monoclinic C₁₄H₁₂CuN₈S₂ in C2/c; r2SCAN+rVV10; elastic constant (C46) 0.3 GPa
tetragonal Hf₂CuAg₃ in P4mm; r²SCAN; states at Fermi level with spin-orbit coupling 0.31 per eV per atom
Nb2ZnC in P63/mmc; r²SCAN; interband ε2 (3 eV) 21; interband ε2 (5 eV) 7.9
tetragonal TiZn₂Ga in P4/mmm; r²SCAN; wavelength (dip in reflectance) 400 nm; reflectance (dip in reflectance) 37 %